{"compound": "TaSi2C3", "space_group": "P3m1", "system": "on the lattice of TiSi2C3", "method": "WC", "density of states within about 0.2 eV of the Fermi level [states/eV per atom]": 0.393}